Computed values

| Crystal | Symmetry | Functional | Formation energy from the elements [eV atom⁻¹] |
|---|---|---|---|
| orthorhombic Gd3AlO6 | Cmc21 | r2SCAN meta-GGA | -3.65 |
| orthorhombic InO(OH) (indium oxyhydroxide) | Pmn21 | r2SCAN+rVV10 | -1.63 |
| orthorhombic Ta3GaSi | Cmmm | r2SCAN meta-GGA | -0.52 |
| K2NaAlAs2 | Ibam | r2SCAN meta-GGA | -0.73 |